First-principles data

At the ωB97X-D3(BJ) level, the pre-reaction complex of the gas-phase ligand exchange Nb(CH3O)5 + AlCl3 → Nb(CH3O)4Cl + Al(CH3O)Cl2 (in the singlet electronic state) shows a Nb-O distance (bond that the reaction breaks) of 2.16 Å, a Nb-O Mayer bond order (bond that the reaction breaks) of 0.37, a Al-Cl distance (bond that the reaction breaks) of 2.13 Å, a Al-Cl Mayer bond order (bond that the reaction breaks) of 1.05, a Nb-Cl distance (bond that the reaction forms) of 4.04 Å and a Nb-Cl Mayer bond order (bond that the reaction forms) of 0.03.